Simulation summary

Compound	Space group	Case	Method	Remark	Result
FeCoAl2	Pmma, No. 51	Ge_Al defect (next to 2 Co and 6 Fe), 1 in every 16 substituted	r²SCAN	doubtful: the cells may be in different spin or electronic states, so their differences needn't come from the stated change	electronic density of states near the Fermi level (within about 0.4 eV) 0.512 states/eV per atom; spin polarization near the Fermi level 0.03 %; cell spin magnetic moment 2.416 Bohr magnetons; maximum site-projected spin moment 1.885 Bohr magnetons
FePd4Co3Pt	Cm, No. 8	-	HISS	-	electronic density of states near the Fermi level (within about 0.4 eV) 0.301 states/eV per atom; spin polarization near the Fermi level -39.99 %; maximum site-projected spin moment 3.502 Bohr magnetons
Ta3V2N5	P-6m2, No. 187	-	HISS	-	electronic density of states near the Fermi level (within about 0.4 eV) 0.038 states/eV per atom
EuHgSnS4	Ama2, No. 40	-	HSE	-	electronic density of states near the Fermi level (within about 0.4 eV) 0.002 states/eV per atom; maximum site-projected spin moment 6.959 Bohr magnetons